{"formula": "amorphous In-Zn oxide (In:Zn = 2:1)", "case": "O atom (of a hydroxyl; neighbours Zn at 2.02 Å (which has 4 O), Zn at 2.13 Å (5 O), In at 2.24 Å (6 O); H at 0.982 Å; 0.98 Å from the defect) at interstitial H (charge +1; as a hydroxyl; nearest metals Zn at 2.3 Å, In at 2.6 Å, In at 2.6 Å, Zn at 2.6 Å and In at 2.9 Å)", "xc": "LAK on r2SCAN geometries", "remark": "such values missed their lab check; a learned potential made the glass", "¹⁷O QCC (C_Q) [MHz]": -4.78, "quadrupolar asymmetry": 0.30}